With r²SCAN+rVV10 with HSE06 band edges, we obtain for Pd on Zn's site in ZnTe in F-43m a zero-phonon line energy E_ZPL for capture of an electron by the defect with charge 0 of 1.42 eV, a Franck–Condon shift for electron capture at charge 0 of 0.18 eV, a ⟨ħω⟩ (e⁻ capture, initial q = 0) of 16 meV, a lower bound on the Huang–Rhys factor S for electron capture in charge state 0 of 11.6, a classical activation energy for non-radiative electron capture by a centre of charge 0 of 2.07 eV and an emission FWHM at 300 K for electron capture in charge state 0 of 0.23 eV.

With r²SCAN+rVV10, we obtain for θ-TaN(0001) with a full layer of NH in the next N sites and adsorbed NO (non-dissociative adsorption, θ = 1.12 nm⁻²) (remark: an idealized termination; a bond of the surface opens) a shortest bond from adsorbed N to substrate N of 1.33 Å, a d_min(H···O) for N-H···O hydrogen bonds donated by the surface of 1.65 Å and a largest adsorption-induced change in N-O bond length of 0.107 Å.

Calculations on an O atom (bonded to 1 In, 2 Ga and 1 Zn; 3.21 Å from the defect) at interstitial H (charge -1; as a hydroxyl; nearest metals Ga at 2.4 Å, Zn at 2.6 Å, In at 3.0 Å, Ga at 3.1 Å and Ga at 3.5 Å) in amorphous In-Ga-Zn oxide (In:Ga:Zn = 1:2:1) with r2SCAN (remark: not checked against measurements; a learned potential made the glass; it may ionize in a larger cell; metals trap two of the electrons, and in HSE06 such forms are almost never as stable as charge +1; without the cell's charged background, about 0.2 eV higher per unit of positive charge; with the core hole its sign may differ) yield an initial-state O 1s core-level binding energy shift relative to the O average in the defect-free film of -0.57 eV and an O 1s BE shift (initial state only, same atom, defective minus pristine) of -0.39 eV.

Calculations on substitutional rhodium on the aluminum site in corundum (aluminum(III) oxide) (charge -1, spin 1/2, about C1 symmetry, nucleus: O with 3 Al at 1.82 to 1.98 Å and 1 Rh at 2.07 Å, 2.07 Å from the atom with the most spin) with r²SCAN on HSE06 geometries (remark: in a test radical the isotropic part was over 25% off the all-electron value) yield an a_iso(¹⁷O) of -14.3 MHz and an anisotropic ¹⁷O hyperfine coupling constant b (A∥ = a + 2b) of -2.27 MHz.

Calculations on the reaction OH* + MeSO3H → O3SMe* + H2O (surface group's replacement) on hydroxylated anatase-phase TiO2 (001), terminal OH site density 4.7 per nm² (1.28 nm² slab cell) with r²SCAN+rVV10 (remark: not checked against measurements; a higher saddle may lie on the way; the saddle covers only a later part of the step) yield a forward barrier from the beginning of the reaction path of 0.16 eV, a saddle-point energy relative to the separated reactants of -1.26 eV and an energetic span δE, max(E_j − E_i) with state j after state i, desorption included of 0.89 eV.

With r2SCAN, we obtain for substitutional iridium on the lanthanum site in A-lanthanum sesquioxide (remark: the spin is unsure) a number of unpaired electrons in the -2 charge state of 0.0, a number of unpaired electrons in the -4 charge state of 0.0, an on-site magnetic moment of Ir in the +4 charge state, integrated over the PAW sphere of 1.18 μB, an on-site magnetic moment of Ir in the +3 charge state, integrated over the PAW sphere of 1.64 μB, an on-site magnetic moment of Ir in the +2 charge state, integrated over the PAW sphere of 1.25 μB and an on-site magnetic moment of Ir in the +1 charge state, integrated over the PAW sphere of 1.78 μB.

Calculations on the etch step (*Si)2(*SiH)Si• + Br2(g) → (*Si)2(*SiH)SiBr + Br(g) (the dangling bond taking Br from Br2) on Si(100)-(2×1), with one H on each dimer atom (1.18 nm² cell) with HSE06-D3(BJ)//r²SCAN+rVV10 with a CCSD(T) cluster correction (remark: not checked against measurements; its electronic state is in doubt; without the halogen atom's spin-orbit coupling) yield a ΔE_rxn from isolated reactants to adsorbed products (before desorption) of -1.97 eV.

With r²SCAN ΔSCF on r²SCAN+rVV10 geometries, we obtain for an O atom (in CH3O3S; bonded to S, and to Sn of the surface) of the adsorbed product of the step OH* + MeSO3H → O3SMe* + H2O on hydroxylated rutile SnO2(110) (OH_t 4.7 nm⁻², OH_br 4.7 nm⁻²) (adsorbate coverage of 0.78 per nm²) (remark: not checked against measurements; the product may have lower forms) an O 1s binding energy shift relative to O bonded to S in gas-phase methanesulfonic acid of -1.06 eV, an initial-state part of the O 1s shift (relative to O bonded to S in gaseous MeSO3H) of 0.60 eV and a final-state (screening) part of the O 1s shift (relative to O bonded to S in gaseous MeSO3H) of -1.66 eV.